Calculated properties

compound	symmetry	functional	ΔH_mix relative to Fr3HF2 (P-3m1) and Fr3HBr2 (P-3m1) [meV atom⁻¹]
Fr6H2Br3F	Cm	HSE06	22.11